compound; system; functional; remark; energy change from the stoichiometric interface (relative to N2 and O2 at 0 K, uncorrected) [eV per N replaced]
Al(111)/wz-Al0.67Sc0.33N(0001)/Al(111) heterostructure under short-circuit conditions; 8 cation planes thick, ordered alloy with zigzag chains of the rarer cation, fcc Al strained to fit the film, abrupt single-domain model, with 1 N removed and 1 O added for each outermost cation at its top interface, polarized toward the top interface; RPBE on r2SCAN+rVV10 geometries; "not checked against measurements; an electrode reconstructed; an electrode reconstructed in the reference capacitor; includes any change in the interface's reconstruction"; -2.14
Pt(111)/wz-Al0.67Sc0.33N(0001)/Pt(111) heterostructure under short-circuit conditions; 8 cation planes thick, ordered alloy with zigzag chains of the rarer cation, fcc Pt strained to fit the film, abrupt single-domain model, with 1/3 N removed and 1/3 O added for each outermost cation at its top interface, polarized away from the top interface; r2SCAN+rVV10; "not checked against measurements; includes any change in the interface's reconstruction"; -3.62